We ran r²SCAN+rVV10 on MoCl5 adsorbed on a full inhibitor layer of p-toluidine (bound by toluidine → C7H8N* + ½ H2; 5.6 per nm²), less one molecule per cell, on bare (100) face of TiN (1.78 nm² supercell) (remark: not checked against measurements; the adsorbed precursor is ionized, so this holds only at about one per cell) and found that its molecular adsorption energy (negative if bound) is -1.47 eV.

When (2,4-dimethylpentadienyl)(ethylcyclopentadienyl)ruthenium adsorbed on a full inhibitor layer of butanethiol (bound by BuSH → C4H9S* + ½ H2; 6.1 per nm²), less one molecule per cell, on bare Cu(111) (1.48 nm² cell) is calculated with rev-vdW-DF2//r²SCAN+rVV10 (remark: not checked against measurements), the molecular adsorption energy (negative if bound) is -0.54 eV.

We ran ωB97M-V//r²SCAN+rVV10 on Mo(CO)6 adsorbed on chlorinated monoclinic HfO2(-111), with 2.3 terminal Cl and 6.9 bridging Cl per nm² (1.31 nm² cell) (remark: not checked against measurements; includes the strain of a crowded layer) and found that its molecular adsorption energy (negative if bound) is -0.54 eV.

We ran r²SCAN+rVV10 on tetrakis(dimethylamido)hafnium adsorbed on a full inhibitor layer of 1-octanethiol (bound by OctSH → C8H17S* + ½ H2; 5.7 per nm²) on Ru (0001), bare (1.57 nm² supercell) (remark: not checked against measurements) and found that its molecular adsorption energy (negative if bound) is -0.50 eV.

When tricarbonyl(trimethylenemethane)ruthenium adsorbed on a full inhibitor layer of benzoic acid (bound by PhCOOH + OH* → C7H5O2* + H2O; 3.4 per nm²), less one molecule per cell, on OH-terminated amorphous SiO2 (4.1 OH nm⁻²) (1.45 nm² supercell) is calculated with optB88-vdW//r²SCAN+rVV10 (remark: not checked against measurements; one patch of a glass that a learned potential made; the slab has a lower form), the molecular adsorption energy (negative if bound) is -1.08 eV.

We ran rev-vdW-DF2//r²SCAN+rVV10 on tetraisopropoxohafnium adsorbed on a full inhibitor layer of butanethiol (bound by BuSH → C4H9S* + ½ H2; 6.1 per nm²), less one molecule per cell, on W (110), bare (1.48 nm² supercell) (remark: not checked against measurements; the reference layer relaxed to a lower form) and found that its molecular adsorption energy (negative if bound) is -0.65 eV.